Simulation summary

formula  space group  case  functional  result
Y2Ru3Pd  R-3m  99Ru Mössbauer spectrum  r²SCAN  Ru IS vs. Ru metal 0.13 mm/s; Ru quadrupole coupling constant 0.30 mm/s; Vzz(Ru) 3.93 ×10²¹ V/m²; EFG asymmetry parameter η at the Ru site 0.37
MgNiRuSi  F-43m  99Ru Mössbauer spectrum  r²SCAN  Ru IS vs. Ru metal -0.43 mm/s; Ru quadrupole coupling constant 0.00 mm/s
PdRuBr6  C2/m  99Ru Mössbauer spectrum  r²SCAN+rVV10  Ru IS vs. Ru metal -0.50 mm/s; Ru quadrupole coupling constant 0.58 mm/s; Vzz(Ru) 7.43 ×10²¹ V/m²; EFG asymmetry parameter η at the Ru site 0.30
HfRuPt2  P4/mmm  99Ru Mössbauer spectrum  r²SCAN  Ru IS vs. Ru metal -0.31 mm/s; Ru quadrupole coupling constant -0.22 mm/s; Vzz(Ru) -2.86 ×10²¹ V/m²; EFG asymmetry parameter η at the Ru site 0.00
V2RuPt2  C2/m  99Ru Mössbauer spectrum  r²SCAN  Ru IS vs. Ru metal -0.11 mm/s; Ru quadrupole coupling constant -0.51 mm/s; Vzz(Ru) -6.61 ×10²¹ V/m²; EFG asymmetry parameter η at the Ru site 0.84
Sc4CoRu2In  R-3m  99Ru Mössbauer spectrum  r²SCAN  Ru IS vs. Ru metal 0.00 mm/s; Ru quadrupole coupling constant -0.07 mm/s; Vzz(Ru) -0.96 ×10²¹ V/m²; EFG asymmetry parameter η at the Ru site 0.57
MgMn2RuC  P4/mmm  99Ru Mössbauer spectrum  r²SCAN  Ru IS vs. Ru metal -0.30 mm/s; Ru quadrupole coupling constant -0.91 mm/s; Vzz(Ru) -11.8 ×10²¹ V/m²; EFG asymmetry parameter η at the Ru site 0.00
TiNbRu2  P4/mmm  99Ru Mössbauer spectrum  r²SCAN  Ru IS vs. Ru metal 0.03 mm/s; Ru quadrupole coupling constant 0.19 mm/s; Vzz(Ru) 2.50 ×10²¹ V/m²; EFG asymmetry parameter η at the Ru site 0.00
La4RuAg2  C2/m  99Ru Mössbauer spectrum  r²SCAN  Ru IS vs. Ru metal 0.28 mm/s; Ru quadrupole coupling constant 0.86 mm/s; Vzz(Ru) 11.1 ×10²¹ V/m²; EFG asymmetry parameter η at the Ru site 0.60
HfRuP  P-62m  99Ru Mössbauer spectrum  r²SCAN  Ru IS vs. Ru metal -0.40 mm/s; Ru quadrupole coupling constant -0.35 mm/s; Vzz(Ru) -4.58 ×10²¹ V/m²; EFG asymmetry parameter η at the Ru site 0.60
Ta2Nb3Ru  Cmmm  99Ru Mössbauer spectrum  r²SCAN  Ru IS vs. Ru metal 0.03 mm/s; Ru quadrupole coupling constant -0.25 mm/s; Vzz(Ru) -3.26 ×10²¹ V/m²; EFG asymmetry parameter η at the Ru site 0.48
CaRuGe3  I4mm  99Ru Mössbauer spectrum  r²SCAN  Ru IS vs. Ru metal -0.28 mm/s; Ru quadrupole coupling constant 0.19 mm/s; Vzz(Ru) 2.49 ×10²¹ V/m²; EFG asymmetry parameter η at the Ru site 0.00
CeRuSiH  P4/nmm  99Ru Mössbauer spectrum  r²SCAN  Ru IS vs. Ru metal -0.26 mm/s; Ru quadrupole coupling constant 0.70 mm/s; Vzz(Ru) 9.04 ×10²¹ V/m²; EFG asymmetry parameter η at the Ru site 0.01
VMnRu2  Fm-3m  99Ru Mössbauer spectrum  r²SCAN  Ru IS vs. Ru metal -0.04 mm/s; Ru quadrupole coupling constant 0.00 mm/s
MnRuPdAl  F-43m  99Ru Mössbauer spectrum  r²SCAN  Ru IS vs. Ru metal -0.45 mm/s; Ru quadrupole coupling constant 0.02 mm/s; Vzz(Ru) 0.30 ×10²¹ V/m²; EFG asymmetry parameter η at the Ru site 0.00
InHfRuO6  P42nm  99Ru Mössbauer spectrum  r²SCAN  Ru IS vs. Ru metal 0.05 mm/s; Ru quadrupole coupling constant 0.18 mm/s; Vzz(Ru) 2.27 ×10²¹ V/m²; EFG asymmetry parameter η at the Ru site 0.99